DFT-r2SCAN gives Bi$_{2}$InO$_{4}$Cl [P4/mmm] a conduction-band effective mass parallel to the ab plane of 0.24 m0 and an electron effective mass along the c axis of 0.44 m0.